We ran LDA on polar orthorhombic (Pca21) HfO$_{2}$ with Y on 12.5% of the cation sites and Mo on 6.25% of the cation sites (mechanically free, single Hf$_{26}$Y$_{4}$Mo$_{2}$O$_{64}$ SQS, monodomain, long axis as 1, polarization as 3, sign of P taken from the fluorite reference) (remark: not checked against measurements) and found that its C$_{11}$ is 358 GPa, its C$_{22}$ is 373 GPa, its C$_{33}$ is 368 GPa, its C$_{23}$ is 127 GPa, its C$_{13}$ is 115 GPa and its C$_{12}$ is 142 GPa.

When the band of the antisymmetric N-C stretch of CH3 bonded to N (mixed with the rock of CH3 bonded to N; one mode per cell) at the reacting site before the step NMe2* → MeN=CH2* + H* (earlier: NMe2 is adsorbed alone) on bare Mo(110) (1.1 nm² cell) is calculated with GGA-PBEsol (remark: such values missed their lab check in r2SCAN+rVV10), the harmonic frequency is 1100 cm^-1.

We ran r2SCAN+rVV10 on a free-standing (101) film of 8 cation layers cut from polar orthorhombic (Pca21) Hf0.5Zr0.5O2 (polar axis c, Hf and Zr in alternate planes, with 2 H2O taken up on each face per 37 Å² cell) (remark: not checked against measurements; includes the effect of the field from its faces' net charge; it may have no barrier to the lower form; only metastable) and found that its excess in-plane normal force per unit width per face perpendicular to the 5.04 Å cell edge (positive in tension) is 1.04 N/m and its unsigned excess shear stress τ per film face along the cell's 5.04 Å side is 0.47 N/m.

We ran r2SCAN+rVV10 on HfS$_{2}$ (hafnium disulfide) (#164) (1T, (0001)[$\bar{1}$100] shear, other stresses relaxed) (remark: the indices depend on the axes' setting, which may be turned 180° about c from the usual one) and found that its change in volume when sheared to 17.5% strain is 5.5 %.